Computed values

1. NbMo3 in P42/mmc: PBEsol frequency of the lowest Γ-point optical mode (negative values denote imaginary frequencies) 114.5 1/cm, ρph(300 K) in the ab plane 34.35 μΩ-cm, phonon-limited electrical resistivity ρc at room temperature 34.19 μΩ-cm, average distance an electron travels between collisions at room temperature 3.720 nm
2. TiBiS2 in P-6m2, #187, +5.4% shear, axes [11-20] and [0001]: PBEsol frequency of the lowest Γ-point optical mode (negative values denote imaginary frequencies) 38.59 1/cm